Simulation summary

formula; symmetry; method; zone efficiency of a planar lens at 365 nm [%]
ordered Hf0.5Ti0.5O2; P21; Meep, on r2SCAN with the gap of HSE06; 86
BiScO3 (bismuth scandate); Pnma; Meep, on r2SCAN with the gap of HSE06; 87
Ca5Bi3Ti3Ta5O28; P1; Meep, on r2SCAN with the gap of HSE06; 73